Simulation summary

HSE06 on r2SCAN geometries predicts that an O atom (bonded to 1 In and 3 Zn at 1.90 to 2.20 Å) in low-density amorphous InGaZnO₄ (5.53 g/cm³) (quenched, defect-free, sample ID 5) (remark: such values missed their lab check; a learned potential made the glass) has a quadrupole coupling C_Q of ¹⁷O of 2.88 MHz.